Simulation summary

crystal  space group  system  experiment  method  remark  result
GaAl₅N₆  #157  Mg-for-Al substitution (site 1 of 2), 1 of 15 replaced  -  GGA-PBE  -  lattice constant a 5.460 Å; lattice constant c 5.095 Å; mean distance from the doped site to its 4 nearest neighbours 2.048 Å; change in volume per atom 1.333 %
Hf₂P₃I₃  #6  free-standing 2D crystal, 1-layer-thick film  -  GGA-PBE  doubtful: it includes the strain energy of another functional's geometry  formation energy -0.44 eV/atom
GeSeS  #46  -  -  LDA  doubtful  hole mass (harmonic mean over directions) 1.702 m_e
rammelsbergite (NiAs2)  Pnnm  (010) surface, 14.4 Å film  -  GGA-PBEsol  -  surface energy 1.16 J/m2
cubic SrF₂(110) slab  #225  4.1 Å thick film  SrF2 (fluorite, Fm-3m): surface energy = 0.26 J/m² (controlled cleavage)  r²SCAN  -  surface energy 0.59 J/m2
SrZrO₃  #74  -  -  optB86b-vdW  -  calculated band gap 3.66 eV
TaW2ZrSe5S3  Pm  -  -  r2SCAN+D3(BJ)  -  mean distance from S to its 3 nearest neighbours 2.454 Å; mean distance from Se to its 3 nearest neighbours 2.593 Å
Bi2Se3  Pnma  (100) surface, 17.5 Å film  -  HSE06  -  electron affinity 4.14 eV
NiFe(10-10) slab  #166  5.7 Å thick film  -  LDA  -  magnetic moment 1.67 μB/atom
phenacite-type Ge₃N₄(0001) slab  -  6.2 Å thick film  -  PET-OMat-S (machine-learned potential)  -  surface energy 1.88 J/m2
Zr₄RuPt₃Si₄  #6  Bi-for-Si substitution (site 2 of 4), 1 of 8 replaced  -  MACE-MPA-0 (machine-learned potential)  -  substitution energy 2.63 eV
hafnon (HfSiO₄)  -  (110)-oriented surface, 9.3 Å thick film  -  GGA-PBEsol  -  calculated smallest direct gap 4.480 eV
Ir2Ni  -  (0001) film, about 13 Å thick ({111} on the underlying cubic axes), with Ru for the outermost Ir  -  GGA-PBE  -  spin polarisation near the Fermi level 0.98 %
Sn2GeC  P-4m2  -  -  GGA-PBE  -  volume 22.5 Å³/atom
WTiO₄(100) slab  #51  7.9 Å thick film  -  r²SCAN  -  work function 4.68 eV
ordered InP₀.₄As₀.₆  #8  neutral As-site vacancy (site 1 of 3), 30-atom supercell  -  LDA  doubtful  net spin moment of the cell 0.000 μB; largest spin moment on one atom 0.000 μB
SnWO5  Pm  Ta substituting for W (site 1 of 2), 1 in 4  -  vdW-DF-cx  -  net spin moment of the cell 0.966 μB; largest spin moment on one atom 0.163 μB
Si9C  R3m  -  -  GGA-PBEsol  -  density of states within about 0.2 eV of the Fermi level 0.071 states/eV per atom
HfSnS₂SeTe  -  free-standing 2D crystal  -  HSE03  -  calculated band gap 0.00 eV
WSiC₂  #186  -  -  SCAN  -  density of states within about 0.4 eV of the Fermi level 0.419 states/eV per atom
cubic perovskite LiBaF₃  -  neutral F self-interstitial, vs. pure elements, 40 atoms/cell  -  revPBE+D3(BJ)  doubtful: it includes the strain energy of another functional's geometry  formation energy 1.85 eV
ZnSnO₃  #12  -  -  GGA-PBEsol  doubtful  hole mass (harmonic mean over directions) 1.647 m_e
Ti₂NbCN₂  #156  neutral Ti-site vacancy (next to 6 N), 24-atom supercell  -  GGA-PBEsol  -  density of states within about 0.4 eV of the Fermi level 0.331 states/eV per atom
Mn3Zn2Al  P4/mmm  -  -  GGA-PBE  -  elastic constant C12 38.50 GPa; elastic constant C13 100.9 GPa; elastic constant C33 135.8 GPa; elastic constant C44 106.5 GPa